Simulation summary

1. NiPd7Cu2Ag2 in P1: r2SCAN meta-GGA density of states within about 0.4 eV of the Fermi level 0.866 states/eV per atom, spin polarisation near the Fermi level -26.14 %, largest spin moment on one atom 1.127 μB